## Mo self-diffusion along the coincidence interface of Mo(110) with Ti(0001), matched at 15:14 surface cells, rotated by 0.4°, Ti strained by 1.4% and -0.6%
PBEsol results
remark: the same calculation in r2SCAN missed its lab check; an idealized interface; may depend on the cell's width; metastable, as the host can rebuild around the defect; the interface's composition is only metastable; not relaxed in its magnetic state
SIA formation energy of Mo: -1.04 eV